DFT results

Calculations on the (0001) surface of Lu (P63/mmc) (8.0 Å film) with PBEsol+SOC yield a density of states within about 0.2 eV of the Fermi energy of 2.000 states/eV per atom.